Calculated properties

Crystal	System	Method	Remark	Result
amorphous In-Ga-Zn oxide (In:Ga:Zn = 2:3:1)	O atom (neighbours Ga at 1.86 Å (which has 4 O), Ga at 1.87 Å (3 O), In at 2.35 Å (5 O); 3.45 Å from the defect) at an O vacancy holding one H (charge 0; as H on metal; the missing O was bonded to 3 In; nearest metals In at 2.0 Å, In at 2.1 Å, Ga at 2.4 Å, In at 2.6 Å and Ga at 3.1 Å)	HSE06 on r2SCAN geometries	a learned potential made the glass; it may ionize in a larger cell; this form is never the stable one in HSE06	net s spin on the atom (in its PAW sphere) 0.006 electrons; net p spin on the atom (in its PAW sphere) 0.091 electrons
amorphous In-Ga-Zn oxide (In:Ga:Zn = 1:2:1)	H atom (neighbours Ga at 1.63 Å (which has 3 O), In at 2.29 Å (4 O), In at 2.31 Å (5 O); nearest O at 2.56 and 2.62 Å) at an O vacancy holding one H (charge 0; as H on metal; the missing O was bonded to 2 In and 1 Ga; nearest metals Ga at 2.0 Å, In at 2.1 Å, In at 2.2 Å, In at 3.2 Å and Zn at 3.3 Å)	LAK on r2SCAN geometries	a learned potential made the glass; it may ionize in a larger cell; this form is never the stable one in HSE06	net s spin on the atom (in its PAW sphere) 0.009 electrons